Simulation summary

At the r2SCAN meta-GGA level, PdNiMg2 (Fm-3m, no. 225) shows an absorption cross section per unit volume of a small sphere in water from 400 to 700 nm of 23 μm²/μm³ and an absorption cross section per unit volume of a small sphere in water from 700 to 1350 nm of 5.1 μm²/μm³.
At the r2SCAN meta-GGA level, ScFe2 (Fd-3m) shows an absorption cross section per unit volume of a small sphere in water from 400 to 700 nm of 15 μm²/μm³ and an absorption cross section per unit volume of a small sphere in water from 700 to 1350 nm of 4.7 μm²/μm³.
At the r2SCAN meta-GGA level, Al6Zn2Sr (P4/mmm, no. 123) shows an absorption cross section per unit volume of a small sphere in water from 400 to 700 nm of 6.3 μm²/μm³ and an absorption cross section per unit volume of a small sphere in water from 700 to 1350 nm of 2.4 μm²/μm³.
At the r2SCAN meta-GGA level, Y5S4 (R-3m) shows an absorption cross section per unit volume of a small sphere in water from 400 to 700 nm of 50 μm²/μm³ and an absorption cross section per unit volume of a small sphere in water from 700 to 1350 nm of 5.4 μm²/μm³.
At the r2SCAN meta-GGA level, MgYbF4 (C2/c, no. 15) shows an absorption cross section per unit volume of a small sphere in water from 400 to 700 nm of 3.9 μm²/μm³ and an absorption cross section per unit volume of a small sphere in water from 700 to 1350 nm of 1.2 μm²/μm³.
According to r2SCAN meta-GGA, Zn4NiY (Pmma, no. 51) has an absorption cross section per unit volume of a small sphere in water from 400 to 700 nm of 16 μm²/μm³ and an absorption cross section per unit volume of a small sphere in water from 700 to 1350 nm of 5.6 μm²/μm³.
At the r2SCAN meta-GGA level, GaIn12Ca3 (P4/mmm, no. 123) shows an absorption cross section per unit volume of a small sphere in water from 400 to 700 nm of 7.9 μm²/μm³ and an absorption cross section per unit volume of a small sphere in water from 700 to 1350 nm of 1.4 μm²/μm³.
According to r2SCAN meta-GGA, AlAuCu2Se4 (I-42m, no. 121) has an absorption cross section per unit volume of a small sphere in water from 400 to 700 nm of 6.6 μm²/μm³ and an absorption cross section per unit volume of a small sphere in water from 700 to 1350 nm of 32 μm²/μm³.
According to r2SCAN meta-GGA, Ba2AgSn (P21/m) has an absorption cross section per unit volume of a small sphere in water from 400 to 700 nm of 24 μm²/μm³ and an absorption cross section per unit volume of a small sphere in water from 700 to 1350 nm of 7.2 μm²/μm³.
At the r2SCAN+rVV10 level, La6Si2BiTe3 (C2/m, no. 12) shows an absorption cross section per unit volume of a small sphere in water from 400 to 700 nm of 12 μm²/μm³ and an absorption cross section per unit volume of a small sphere in water from 700 to 1350 nm of 5.4 μm²/μm³.
According to r2SCAN meta-GGA, Ni12SiSb3 (P4/mmm) has an absorption cross section per unit volume of a small sphere in water from 400 to 700 nm of 20 μm²/μm³ and an absorption cross section per unit volume of a small sphere in water from 700 to 1350 nm of 3.1 μm²/μm³.
According to r2SCAN meta-GGA, Zn8Mg3Y (R3m, no. 160) has an absorption cross section per unit volume of a small sphere in water from 400 to 700 nm of 9.2 μm²/μm³ and an absorption cross section per unit volume of a small sphere in water from 700 to 1350 nm of 2.8 μm²/μm³.
At the r2SCAN meta-GGA level, PdZrMg (P-62m, no. 189) shows an absorption cross section per unit volume of a small sphere in water from 400 to 700 nm of 20 μm²/μm³ and an absorption cross section per unit volume of a small sphere in water from 700 to 1350 nm of 4.4 μm²/μm³.
At the r2SCAN meta-GGA level, AlPd2La (Pnma, no. 62) shows an absorption cross section per unit volume of a small sphere in water from 400 to 700 nm of 18 μm²/μm³ and an absorption cross section per unit volume of a small sphere in water from 700 to 1350 nm of 5.3 μm²/μm³.
According to r2SCAN meta-GGA, Ag6Al (I4/mmm) has an absorption cross section per unit volume of a small sphere in water from 400 to 700 nm of 21 μm²/μm³ and an absorption cross section per unit volume of a small sphere in water from 700 to 1350 nm of 1.3 μm²/μm³.
At the r2SCAN meta-GGA level, PtIrHf (Cmcm, no. 63) shows an absorption cross section per unit volume of a small sphere in water from 400 to 700 nm of 10 μm²/μm³ and an absorption cross section per unit volume of a small sphere in water from 700 to 1350 nm of 4.3 μm²/μm³.